Relaxed structures from a DFT study of B on Si's site near the interface of SiO2 on Si3N4

They can include metastable forms and reference structures, such as a clean host or a free molecule. Learned potentials proposed many of the starting structures, and made any amorphous part.

A periodic cell (BH22N162O150Si193, net moment 1 μB), relaxed in HSE06:
528
Lattice="11.3 11.3 0 -11.3 11.3 0 0.0291 0.0511 25.4063" pbc="T T T"
O 6.266 10.112 0.139
O -5.003 10.15 0.143
Si -4.441 8.631 0.245
Si 6.827 8.588 0.239
N 1.758 6.403 0.333
Si -8.096 9.732 0.314
Si 3.214 9.698 0.314
O -0.802 10.582 0.323
O 10.449 10.574 0.332
O -2.294 5.885 0.372
N -0.593 7.856 0.405
O -2.298 17.193 0.36
N 1.779 17.782 0.355
N -0.603 19.17 0.436
Si -1.655 2.278 0.713
Si -1.68 13.557 0.697
O 5.005 5.908 0.846
N -7.118 8.373 0.821
O 4.986 17.227 0.796
N 4.151 8.322 0.853
N 1.669 9.222 0.874
N 1.662 20.574 0.881
O -0.231 2.999 1.023
O -0.232 14.252 0.954
Si 1.157 2.088 1.097
N -7.532 11.149 1.094
N 3.766 11.122 1.089
Si 1.142 13.333 1.06
Si -5.164 16.083 1.093
Si 6.118 16.103 1.078
N -3.017 3.1 1.278
Si 3.474 3.894 1.325
Si -5.801 10.914 1.286
Si 5.5 10.896 1.287
N -3.011 14.397 1.304
Si 3.471 15.138 1.327
Si -1.298 6.626 1.4
Si -1.302 17.912 1.41
N -5.041 12.339 1.623
N 6.262 12.326 1.614
O 2.553 2.61 1.738
O 2.547 13.848 1.676
N -6.221 14.812 1.717
N 5.082 14.813 1.717
N -4.679 7.969 1.83
N 6.617 7.957 1.839
N -2.048 12.17 1.823
N 9.27 12.194 1.838
Si -0.689 11.134 1.88
Si 10.622 11.14 1.876
N -0.058 5.555 1.986
Si 1.563 6.176 2.035
N -0.104 16.811 2.01
Si 1.515 17.44 1.974
Si -3.536 12.897 2.083
Si 7.769 12.899 2.062
N 0.681 0.9 2.21
N 0.671 12.183 2.209
N 2.708 16.269 2.339
N 2.749 5.017 2.385
N -4.198 5.285 2.425
Si -6.274 8.422 2.378
Si 5.023 8.404 2.393
N -4.185 16.577 2.442
Si 1.295 9.201 2.577
Si 1.297 20.501 2.579
Si -5.795 13.46 2.72
Si 5.514 13.454 2.713
Si -3.273 3.895 2.791
N -0.326 9.773 2.845
N 5.195 10.049 2.807
N -6.102 10.06 2.803
Si -3.269 15.189 2.817
Si -3.913 6.923 2.948
N -2.152 7.105 2.887
H -1.037 9.057 2.94
Si -7.55 11.025 2.888
Si 3.75 11.018 2.883
N -2.156 18.408 2.9
H -1.033 20.374 2.94
N -0.319 21.089 2.857
Si -3.911 18.218 2.96
N 1.483 7.568 3.114
N 1.466 18.85 3.083
Si -0.311 4.617 3.436
N -4.236 13.844 3.419
N 7.071 13.846 3.4
H 3.664 6.83 3.482
N -8.922 10.188 3.515
N 2.373 10.191 3.506
Si -0.326 15.917 3.461
H 3.62 18.189 3.47
N -6.999 12.567 3.638
N 4.302 12.566 3.624
N 0.88 3.433 3.742
N -1.807 3.86 3.714
N -6.9 7.488 3.689
N 4.395 7.484 3.713
N 0.871 14.722 3.74
N -1.812 15.142 3.748
Si 0.709 1.696 3.829
Si 0.705 12.991 3.825
Si 2.373 15.539 3.847
Si 2.386 4.243 3.866
H -1.584 1.838 4.071
H -1.569 13.182 4.107
N -0.839 12.573 4.44
N -0.833 1.289 4.454
Si -1.65 6.713 4.524
Si -1.649 18.016 4.533
N -0.141 5.999 4.619
N -4.478 7.375 4.574
N 6.823 7.377 4.588
N -0.144 17.294 4.646
N 2.408 16.964 4.731
Si 1.338 18.218 4.726
N 2.4 5.663 4.763
Si 1.342 6.922 4.753
N -9.344 12.443 4.907
N 1.957 12.438 4.898
N 3.431 3.524 5.009
N 3.425 14.822 4.989
N -2.863 5.551 5.102
Si -9.41 10.717 5.101
Si 1.889 10.715 5.098
Si -7.778 13.159 5.109
Si 3.521 13.159 5.099
N -2.865 16.853 5.115
Si -6.061 7.202 5.156
Si 5.245 7.203 5.175
H -3.884 13.758 5.203
H 7.416 13.762 5.192
Si -2.264 4.018 5.441
Si -2.273 15.32 5.464
N 0.322 10.405 5.669
N 0.324 21.709 5.675
N -2.037 7.773 5.837
Si -1.02 11.603 5.775
Si 10.283 11.606 5.78
N -2.036 19.076 5.846
Si -3.517 6.843 5.914
N 8.063 14.012 5.947
Si -3.514 18.147 5.926
Si 3.309 4.985 5.979
N 4.868 5.662 6.031
N -3.238 14.007 5.962
Si 3.305 16.285 5.957
N 4.865 16.96 6.014
N 1.85 7.698 6.234
N -8.231 10.138 6.239
N 3.07 10.136 6.233
N 1.856 18.992 6.213
N -2.382 10.675 6.27
N 8.92 10.678 6.271
H -0.441 4.988 6.356
H -5.75 10.663 6.426
H 5.551 10.665 6.415
H -0.463 16.309 6.375
N -1.122 4.296 6.641
N -6.239 8.268 6.55
N 5.063 8.273 6.564
N -7.125 12.827 6.686
N 4.175 12.829 6.675
N -1.132 15.605 6.662
Si -7.947 8.518 6.795
Si 3.354 8.521 6.807
Si -2.009 9.078 6.887
Si -2.007 20.382 6.892
Si -7.023 11.125 6.972
Si 4.279 11.127 6.963
N -0.57 0.846 7.318
N -0.572 12.145 7.312
N 2.287 5.168 7.39
N -4.299 6.548 7.388
Si 0.35 10.632 7.376
N 2.282 16.464 7.37
Si -5.503 16.566 7.439
Si 5.791 16.566 7.424
N -4.297 17.852 7.401
Si 0.352 21.934 7.381
Si 7.47 13.786 7.539
Si -3.832 13.782 7.552
N 6.063 14.838 7.64
N -3.608 9.153 7.73
N 7.693 9.159 7.734
Si -3.323 10.888 7.744
Si 7.978 10.893 7.743
N -5.236 14.837 7.653
Si 1.832 18.087 7.741
Si 1.836 6.789 7.759
Si -4.975 8.128 7.844
Si 6.328 8.132 7.855
N -0.546 9.276 7.946
N -4.506 12.163 7.914
N 6.794 12.167 7.907
N -0.544 20.579 7.95
N -9.67 11.504 8.14
N 1.629 11.502 8.133
Si -6.623 13.841 8.088
Si 4.677 13.842 8.078
Si -1.045 3.791 8.235
Si -1.047 15.09 8.249
N 0.588 3.153 8.268
N 3.172 7.689 8.335
N 0.587 14.451 8.27
N 3.168 18.985 8.323
Si 0.532 1.49 8.41
Si 0.531 12.788 8.405
N -2.372 2.712 8.495
N -2.372 14.008 8.505
Si 1.957 4.058 8.639
Si 1.958 15.359 8.627
N -7.088 10.838 8.698
N 4.212 10.841 8.69
N 4.907 16.837 8.844
N 4.913 5.538 8.857
N 0.587 6.949 8.949
N -8.033 14.383 8.882
N 3.268 14.384 8.873
N 0.586 18.246 8.939
N -2.424 11.154 9.181
N 8.873 11.162 9.182
Si -5.639 11.664 9.232
Si 5.661 11.668 9.226
Si 0.237 8.603 9.299
Si 0.24 19.899 9.297
Si 4.306 7.011 9.445
Si -8.709 10.966 9.431
Si 2.591 10.967 9.425
Si 4.302 18.31 9.435
N -5.678 8.14 9.457
N 5.624 8.143 9.467
N -1.078 4.856 9.58
Si -1.891 12.749 9.576
Si 9.408 12.757 9.575
N -1.076 16.154 9.592
H -6.02 16.278 9.616
H 5.28 16.279 9.601
N -6.207 13.151 9.707
N 5.094 13.155 9.698
N 1.688 9.548 9.859
N 1.69 20.844 9.86
N -0.213 1.263 9.966
N -0.212 12.557 9.963
H -1.932 4.837 10.116
H -1.921 16.124 10.143
N 1.705 4.824 10.169
Si 0.245 5.736 10.204
N 1.712 16.128 10.159
Si 0.25 17.037 10.202
N -4.832 10.642 10.29
N 6.466 10.65 10.29
Si -7.736 13.591 10.415
Si 3.565 13.594 10.407
Si -3.248 11.173 10.672
Si 8.05 11.183 10.672
N -8.894 12.29 10.664
N 2.408 12.292 10.657
Si -5.427 9.133 10.837
Si 5.873 9.14 10.842
N -0.395 8.682 10.89
N -0.393 19.977 10.888
N 3.864 6.489 11.033
H -2.499 7.04 11.035
N -2.858 12.869 10.972
N 8.442 12.879 10.971
N 3.868 17.789 11.027
H -2.498 18.335 11.044
Si 2.931 16.32 11.344
Si 0.65 0.854 11.367
Si 2.927 5.019 11.351
Si 0.653 12.154 11.364
Si 1.176 9.21 11.459
Si 1.175 20.507 11.459
N -7.632 14.772 11.708
N 3.672 14.773 11.703
N -0.132 6.251 11.838
Si -1.326 7.538 11.767
N -0.126 17.55 11.838
Si -1.323 18.835 11.769
O -4.246 8.741 11.915
O 7.056 8.749 11.917
N -6.822 9.166 11.904
N 4.477 9.169 11.91
N -2.591 10.753 12.226
N 8.708 10.762 12.225
Si -7.531 7.633 12.31
Si 3.767 7.636 12.313
N -10.349 10.672 12.268
N 0.956 10.675 12.267
N 2.04 8.013 12.392
N 2.043 19.313 12.392
Si -2.214 12.465 12.483
Si 9.085 12.473 12.483
N -0.51 1.59 12.589
N -0.51 12.888 12.585
O 2.234 5.418 12.778
O 2.239 16.717 12.772
Si 1.155 6.617 12.93
O -5.699 16.041 12.925
O 5.606 16.037 12.932
Si 1.16 17.916 12.93
Si -3.857 9.934 12.995
Si 7.445 9.942 12.996
N -5.206 11.059 13.022
N 6.094 11.063 13.025
Si -6.771 14.833 13.25
Si 4.528 14.834 13.248
N -1.691 8.166 13.316
Si -6.68 10.237 13.303
Si 4.622 10.239 13.311
N -1.683 19.466 13.319
H -1.122 8.98 13.517
O -8.027 11.118 13.501
O 3.274 11.12 13.51
H -1.112 20.279 13.521
O -5.884 13.541 13.58
O 5.409 13.54 13.588
N -6.64 7.051 13.746
N 4.66 7.055 13.746
O -3.256 12.935 13.661
O 8.041 12.944 13.659
Si -9.587 10.744 13.786
Si 1.713 10.747 13.788
Si -5.288 5.961 13.911
O -3.842 6.752 13.889
Si -4.787 12.442 13.944
Si 6.512 12.446 13.948
Si -5.285 17.266 13.899
O -3.842 18.061 13.872
Si 0.119 1.877 14.13
Si 0.119 13.182 14.124
O 1.178 3.085 14.203
O 1.179 14.389 14.19
O 0.841 6.89 14.508
Si -2.888 7.942 14.518
O 0.847 18.188 14.509
Si -2.888 19.244 14.514
O 3.599 3.727 14.607
N -3.73 9.442 14.645
N 7.576 9.447 14.644
O -10.357 11.869 14.611
O 0.94 11.873 14.61
O 3.594 15.037 14.603
O 1.524 9.429 14.668
O 1.528 20.727 14.671
N -6.447 9.545 14.886
N 4.86 9.546 14.894
O -1.051 2.134 15.191
Si -6.775 7.918 15.236
Si 4.525 7.919 15.238
O -1.047 13.449 15.186
O -5.1 5.162 15.319
O -5.082 16.464 15.302
Si 2.245 3.291 15.419
Si 2.24 14.599 15.411
Si 1.538 8.027 15.451
O -4.905 11.831 15.456
O 6.4 11.833 15.46
Si 1.541 19.325 15.454
Si -5.016 10.194 15.623
Si 6.294 10.195 15.629
O 3.056 7.632 15.82
O 3.059 18.929 15.825
O -2.182 7.764 15.956
O -2.199 19.059 15.959
O 2.423 13.189 16.241
O -5.658 7.401 16.319
O 5.638 7.394 16.321
O -8.877 13.181 16.252
O 1.539 4.375 16.448
O 1.525 15.675 16.444
Si -4.96 5.972 16.707
Si -4.965 17.262 16.698
Si -1.054 1.986 16.792
O -0.785 5.806 16.832
Si -1.057 13.29 16.786
O -0.797 17.108 16.831
O 0.831 8.253 16.875
O 0.832 19.549 16.878
Si -1.992 6.795 17.233
O -5.162 9.974 17.234
O 6.167 9.973 17.242
O -2.542 12.841 17.156
O 8.761 12.849 17.174
Si -2.008 18.093 17.238
O 0.093 0.968 17.273
O -3.468 6.102 17.326
O 0.095 12.28 17.269
O -3.481 17.395 17.336
Si 0.221 4.67 17.391
Si -9.602 12.204 17.383
Si 1.699 12.21 17.369
Si 0.208 15.972 17.387
O -0.716 3.374 17.5
O -9.331 10.581 17.497
O 1.97 10.59 17.475
O -0.73 14.677 17.505
O -5.836 16.398 17.704
O 5.483 16.434 17.746
Si 1.222 9.268 18.091
Si 1.219 20.557 18.103
O -6.612 14.102 18.443
O 4.697 14.101 18.389
Si -3.32 13.085 18.539
Si -5.468 10.777 18.617
Si 5.851 10.778 18.623
Si 7.986 13.097 18.559
O -4.014 14.546 18.578
O 7.288 14.558 18.596
O -1.636 7.518 18.652
O -0.207 9.705 18.723
O -4.455 11.997 18.699
O 6.853 12.006 18.715
O -9.033 12.879 18.741
O 2.279 12.878 18.727
Si -5.48 15.22 18.735
Si 5.815 15.219 18.741
O -1.651 18.814 18.657
O -0.21 20.99 18.737
O -6.916 11.474 18.784
O 4.397 11.47 18.76
O 0.606 5.075 18.888
O 0.593 16.383 18.886
Si 3.84 12.947 19.136
O 2.105 8.433 19.186
Si -7.478 12.946 19.175
O 2.098 19.706 19.195
Si -1.317 8.85 19.539
Si -1.322 20.138 19.555
O -2.245 12.797 19.701
O 9.058 12.818 19.724
O -2.737 9.573 19.777
O 8.564 9.564 19.811
O -5.26 9.839 19.927
O 6.048 9.856 19.946
O -5.495 15.996 20.143
O 3.844 6.59 20.166
O 5.75 15.935 20.179
O 3.84 17.87 20.211
Si 0.746 4.984 20.493
Si 2.512 7.485 20.457
Si 0.738 16.268 20.486
Si 2.505 18.771 20.476
O 1.842 3.827 20.749
O -7.416 13.39 20.722
O 3.922 13.408 20.68
O 1.839 15.109 20.72
O 1.314 6.463 20.882
Si -3.929 9.844 20.853
Si 7.373 9.858 20.886
O 1.314 17.736 20.908
Si 4.853 5.646 21.039
O -0.687 8.756 21.044
Si 4.84 16.918 21.081
O -0.682 20.028 21.055
Si -2.327 12.292 21.235
O -0.65 4.58 21.27
Si 9.003 12.296 21.253
O -0.649 15.847 21.272
Si 3.14 3.273 21.539
O -3.627 11.326 21.49
O 7.689 11.343 21.51
Si 3.131 14.545 21.509
O 10.259 11.344 21.593
O -1.053 11.371 21.603
O 2.885 8.453 21.715
O 2.871 19.745 21.728
O 4.037 4.563 21.905
O -5.511 6.536 21.987
O 5.761 6.582 21.965
O -4.045 8.719 22.013
O -2.339 13.709 22.022
O 3.992 15.844 21.956
O -2.244 2.396 22.062
O 7.238 8.745 22.057
Si -0.456 9.965 22.128
Si -0.457 21.243 22.138
O -10.183 10.252 22.374
O 1.123 10.264 22.364
Si -1.269 14.862 22.444
Si -1.215 3.593 22.469
O 2.65 13.772 22.818
Si -4.501 7.415 22.88
Si 6.767 7.419 22.892
O -8.596 13.876 22.897
Si -9.118 9.197 22.971
Si 2.187 9.195 22.955
O -0.028 14.001 22.997
O 0.068 2.85 23.06
O -3.216 6.515 23.296
O -3.251 17.803 23.291
O -1.182 9.477 23.486
O -1.179 20.758 23.497
O -1.999 4.35 23.672
Si 1.394 14.255 23.678
O -1.994 15.647 23.663
Si 1.482 3.134 23.772
O 1.243 8.158 23.772
O 1.44 15.932 23.75
O 1.263 19.444 23.8
O 1.543 4.792 23.866
O 3.662 17.854 24.018
O -8.089 9.819 24.07
O 3.215 9.794 24.072
O 3.49 6.481 24.185
Si -2.98 5.373 24.433
N 6.032 7.749 24.407
N -5.204 7.795 24.397
Si -2.987 16.67 24.431
Si 2.523 16.815 24.588
H -1.689 1.849 24.742
B 2.552 5.436 24.652
H -1.772 13.137 24.727
O 1.484 13.201 24.907
O 1.511 2.004 24.952
O -4.391 4.78 25.017
O -4.385 16.06 25.025
Si -6.607 7.172 25.142
Si -1.353 9.276 25.072
Si -1.38 20.556 25.082
O 3.272 4.344 25.222
Si 4.633 7.099 25.169
O 3.336 15.546 25.188
Si 1.048 7.985 25.344
O 8.397 8.848 25.311
O -2.865 8.887 25.361
Si 1.054 19.299 25.391
